Simulation summary

compound & symmetry & system & theory & remark & surface energy [J/m²] \\
\hline
Pt3CuAl2 & P4/mmm & (110) surface, 8.0 Å film & hybrid DFT (HSE06) & doubtful: it includes the strain energy of another functional's geometry & 1.63 \\
BaLa$_{2}$Co (11-20) & R-3m & 4.0-Å-thick slab & DFT (PBEsol) & - & 0.72 \\
ScCuSSe (001) & C2/m & 11.7-Å-thick slab & DFT (PBEsol) & - & 0.30 \\
Cd$_{3}$HgTe$_{4}$ (11-20) & P3m1 & 9.2-Å-thick slab & PET-OMAD-S+D3(BJ) (machine-learned potential) & - & 0.42 \\
Sc4AgZn & P4/mmm & (110) surface, 9.2 Å film & DFT (r2SCAN) & - & 1.16 \\
Fe$_{2}$Co$_{5}$Si (100) & Pbam & 9.6-Å-thick slab & DFT (r2SCAN) & - & 2.48 \\
La5Zn4Al & P4/mmm & (110) surface, 10.4 Å film & PET-OMat-S (machine-learned potential) & - & 0.64 \\
Co$_{2}$PdSi$_{2}$ (100) & P4/mbm & 9.9-Å-thick slab & DFT (r2SCAN) & doubtful: the cells may be in different spin or electronic states, so their differences needn't come from the stated change & 2.34 \\
PdZn$_{3}$ (111) & Pm-3m & 6.6-Å-thick slab & DFT (r2SCAN) & - & 1.04 \\
Sc$_{2}$HfNiCu$_{2}$Al$_{3}$ (010) & Amm2 & 17.9-Å-thick slab & hybrid DFT (HSE06) & doubtful: it includes the strain energy of another functional's geometry & 1.80 \\
Cd5SeTe4 & Imm2 & (100) surface, 9.1 Å film & PBEsol+D3 & doubtful: it includes the strain energy of another functional's geometry & 0.43 \\
TiNbMo$_{2}$N$_{4}$ (11-20) & P-6m2 & 7.1-Å-thick slab & DFT (r2SCAN) & - & 2.71 \\
MgB$_{4}$ (001) & Pnma & 11.1-Å-thick slab & TPSS & doubtful: it includes the strain energy of another functional's geometry & 2.28 \\
Sc4Ru3Co & I4/mmm & (100) surface, 8.9 Å film & DFT (PBEsol) & - & 2.10 \\
Ca$_{3}$IrSn$_{3}$ (110) & C2/m & 8.4-Å-thick slab & vdW-DF2 & doubtful: it includes the strain energy of another functional's geometry & 0.76 \\
Ca4Au2Ge & R-3m & (0001) surface, 16.5 Å film & hybrid DFT (HSE06) & doubtful: it includes the strain energy of another functional's geometry & 0.49 \\